ωB97M-V/SMD//B3LYP-D4 predicts that the second transition state in the aqueous cleavage of the Si-O bond of Si(OH)3-OSn(OH)3 (a cluster model of a silicate of Sn) by H3PO4 (3 further explicit waters, etchant at 1 mol/L, associative path; at this point: H transfer) has a Si-O Wiberg bond order (bond to the leaving group) of 0.71, an intrinsic atomic orbital charge on the central Si of 1.85 e and an intrinsic atomic orbital charge on the leaving O of -1.02 e. ωB97M-V/SMD//B3LYP-D4 gives the second transition state in the aqueous cleavage of the Si-O bond of Si(OSiH3)(OH)F-OSiH3 (a cluster model of SiO2) by acid hydrolysis with H3O⁺ (3 further explicit waters, etchant at 1 mol/L, associative path; at this point: 2 H transfers) a Si-O Wiberg bond order (bond to the leaving group) of 0.51, an intrinsic atomic orbital charge on the central Si of 1.93 e and an intrinsic atomic orbital charge on the leaving O of -0.97 e. ωB97M-V/SMD//B3LYP-D4 predicts that the third intermediate in the aqueous cleavage of the Si-O bond of Si(OSiH3)F2-OSiH3 (a cluster model of SiO2) by water (helped by NH4⁺) (3 further explicit waters, etchant at 1 mol/L, associative path; at this point: adduct) has a Si-O Wiberg bond order (bond to the leaving group) of 0.68, an intrinsic atomic orbital charge on the central Si of 1.97 e and an intrinsic atomic orbital charge on the leaving O of -1.01 e. ωB97M-V/SMD//B3LYP-D4 gives the first transition state in the aqueous cleavage of the Si-O bond of Si(OH)2-O in the ring Si(OH)2O(SiH2O)3 (a cluster model of SiO2) by OH⁻ (3 further explicit waters, etchant at 1 mol/L, associative path; at this point: Si-O forms and H transfer) a Si-O Wiberg bond order (bond to the leaving group) of 0.69, an intrinsic atomic orbital charge on the central Si of 1.88 e, an intrinsic atomic orbital charge on the leaving O of -1.01 e and a Si-O Wiberg bond order (forming bond) of 0.20. ωB97M-V/SMD//B3LYP-D4 predicts that the first intermediate in the aqueous cleavage of the Si-O bond of SiF3-OPO(OH)2 (a cluster model of phosphosilicate glass) by HF2⁻ (3 further explicit waters, etchant at 1 mol/L, associative path; at this point: adduct) has a Si-O Wiberg bond order (bond to the leaving group) of 0.66, an intrinsic atomic orbital charge on the central Si of 2.05 e and an intrinsic atomic orbital charge on the leaving O of -0.99 e. ωB97M-V/SMD//B3LYP-D4 predicts that the second intermediate in the aqueous cleavage of the Si-O bond of Si(OH)-O at a corner of the prism Si6O9, on the edge between its two triangles, whose other corners bear H (a cluster model of SiO2) by acid hydrolysis with H3O⁺ (3 further explicit waters, etchant at 1 mol/L, associative path; at this point: adduct) has a Si-O Wiberg bond order (bond to the leaving group) of 0.39, an intrinsic atomic orbital charge on the central Si of 1.89 e and an intrinsic atomic orbital charge on the leaving O of -0.84 e. ωB97M-V/SMD//B3LYP-D4 gives the first activated complex in the rupture of the Si-O bond of the SiO2 model cluster Si(OH)3-OSi(OH)3 by H2O in aqueous medium (1 further explicit water, in pure water, associative path; at this point: Si-O forms) a Si-O Wiberg bond order (bond to the leaving group) of 0.68, an intrinsic atomic orbital charge on the central Si of 1.91 e, an intrinsic atomic orbital charge on the leaving O of -1.02 e and a Si-O Wiberg bond order (forming bond) of 0.20. ωB97M-V/SMD//B3LYP-D4 predicts that the first intermediate in the aqueous cleavage of the Si-O bond of Si(C2H5)(OH)2-OSiH3 (a cluster model of a low-k film or a silane's monolayer) by HF (3 further explicit waters, etchant at 1 mol/L, associative path; at this point: adduct) has a Si-O Wiberg bond order (bond to the leaving group) of 0.49, an intrinsic atomic orbital charge on the central Si of 1.80 e, an intrinsic atomic orbital charge on the leaving O of -0.99 e and a Si-F Wiberg bond order (new bond) of 0.45. ωB97M-V/SMD//B3LYP-D4 gives the second intermediate in the aqueous cleavage of the Si-O bond of Si(OH)F2-OSiH3 (a cluster model of SiO2) by F⁻ (2 further explicit waters, etchant at 1 mol/L, associative path; at this point: adduct) a Si-O Wiberg bond order (bond to the leaving group) of 0.60, an intrinsic atomic orbital charge on the central Si of 1.94 e and an intrinsic atomic orbital charge on the leaving O of -1.04 e. ωB97M-V/SMD//B3LYP-D4 predicts that the first transition state for cleavage of the Si–O bond in the SiO2 cluster model Si(OSiH3)3-OH by H2F3⁻ in aqueous solution (3 further explicit waters, etchant at 1 mol/L, associative path; at this point: Si-F forms and H transfer) has a Si-O Wiberg bond order (bond to the leaving group) of 0.57, an intrinsic atomic orbital charge on the central Si of 1.91 e, an intrinsic atomic orbital charge on the leaving O of -0.79 e and a Si-F Wiberg bond order (forming bond) of 0.20. ωB97M-V/SMD//B3LYP-D4 gives the third intermediate in the aqueous cleavage of the Si-O bond of Si(OSi(OH)3)2F-OSi(OH)3 (a cluster model of SiO2) by water (helped by H3PO4) (3 further explicit waters, etchant at 1 mol/L, associative path; at this point: adduct) a Si-O Wiberg bond order (bond to the leaving group) of 0.33, an intrinsic atomic orbital charge on the central Si of 1.95 e and an intrinsic atomic orbital charge on the leaving O of -0.86 e. ωB97M-V/SMD//B3LYP-D4 gives the first intermediate in the aqueous cleavage of the Si-O bond of Si(OH)F2-OSi(OH)3 (a cluster model of SiO2) by acid hydrolysis with H3O⁺ (3 further explicit waters, etchant at 1 mol/L, associative path; at this point: adduct) a Si-O Wiberg bond order (bond to the leaving group) of 0.69, an intrinsic atomic orbital charge on the central Si of 2.01 e and an intrinsic atomic orbital charge on the leaving O of -1.02 e.